Calculated properties

* cubic Laves phase GdAl2, (110) surface plane, outermost layer a half layer of Al, subsurface GdAl: DFT-r2SCAN sphere-integrated magnetic moment of the topmost gadolinium atoms 7.37 Bohr magnetons
* InGa3N4 (Cm, monoclinic), interstitial hydrogen atom: r2SCAN with HSE06 band edges (+1/0) level relative to the valence band maximum 2.16 eV, (+1/0) level's depth below the conduction band minimum 0.02 eV
* Ge, arsenic diffusing interstitially, diamond-cubic, neutral charge state, unpaired electrons: 1: RPA+ on r2SCAN's orbitals (remark: The program warned of lost_moment) migration barrier in all three dimensions 0.10 eV
* Ag3RhF6 (C2/m, monoclinic), (100) surface plane, outermost layer F, subsurface Ag: DFT-r2SCAN mean of the two principal surface stresses (tension positive) 0.7 N/m